Computed values

Formula  Symmetry  System  Theory  Remark  ΔEf [eV]
ordered Cs0.5Rb1.5CuAs  Pm, No. 6  neutral rubidium monovacancy (V(Rb)) (next to 4 As, 2 Cs, 4 Cu and 5 Rb), 32-atom host supercell, chemical potentials taken from the elemental phases  DFT (LDA)  doubtful: it includes the strain energy of another functional's geometry  1.23
MgPd3P  P-1  neutral P-on-Pd antisite (site 1 of 3), 30-atom cell, from the pure elements  DFT-PBEsol  -  1.26